Computed values

| Crystal | Case | Functional | Remark | C_Q(¹⁷O) [MHz] | EFG tensor asymmetry |
|---|---|---|---|---|---|
| a-InGaZnO4 model prepared by cooling at 3 K/ps | O atom (bonded to 2 In and 1 Ga; 3.35 Å from the defect) at an O vacancy holding one H (charge -1; as H on metal; the missing O was bonded to 2 Ga and 1 Zn; nearest metals Zn at 1.4 Å, Ga at 1.4 Å, Ga at 2.0 Å, Zn at 3.4 Å and Zn at 3.7 Å) | r²SCAN | such values missed their lab check; a learned potential made the glass; it may ionize in a larger cell; metals trap two of the electrons, and in HSE06 such forms are almost never as stable as charge +1 | 3.46 | 0.34 |